First-principles data

Calculations on Al3RhO6 in R32 with r2SCAN+rVV10 yield a density of 5.18 g/cm³ and a cohesive energy of 6.13 eV/atom.